Simulation summary

2H-MoS2 (P63/mmc) with a substitutional Re_Mo density of 5.8×10²⁰ cm⁻³ (3.12% of the Mo sublattice), layered bulk crystal, periodic neutral dopants, pristine r2SCAN+rVV10 cell, no SOC
functional: r2SCAN on r2SCAN+rVV10 geometries
remark: not checked against measurements
energy of the conduction valley at K relative to the band edge (undoped host): 0.064 eV
change on doping in the energy of the conduction valley at K relative to the band edge: -0.018 eV